Task: estimate the GGA-PBEsol result for MnCoNi2 (Pmmm) (-3.6% uniaxial strain along [100], other dimensions held).
Answer: electronic DOS in a window of about ±0.4 eV centered on the Fermi energy 1.300 states/eV per atom, maximum site-projected spin moment 2.646 Bohr magnetons and applied uniaxial stress (σ > 0 for tension) -15.52 GPa

Q: What does GGA-PBEsol give for Mo3RuCN3 (#156)?
A: The cell length a is 2.849 angstrom, the c-axis lattice parameter is 11.28 angstrom, the crystal density is 9.275 g cm⁻³ and the mean nearest-neighbour (NN) spacing is 2.100 angstrom.